- h-BN, boron–nitrogen defect pair (B_N–N_B), at the measured lattice, charge +1, spin 1/2, about Cs symmetry: DD-PBE0 on HSE06 geometries net spin on all the B atoms 0.05 electrons, net spin on all the N atoms 0.95 electrons